{"compound": "chalcopyrite MgSnP2", "method": "DFT (LDA)", "atomic volume [Å³ per atom]": 24.2}
{"compound": "BeCd2HgSe4", "space_group": "Pmm2, #25", "method": "PET-OMAD-S+D3(BJ) (machine-learned potential)", "atomic volume [Å³ per atom]": 24.1}
{"compound": "TaNb3", "space_group": "P4/nmm, #129", "method": "optB86b-vdW", "atomic volume [Å³ per atom]": 17.8}
{"compound": "ScIrGa2", "space_group": "Cmcm, #63", "method": "DFT-r2SCAN", "atomic volume [Å³ per atom]": 16.7}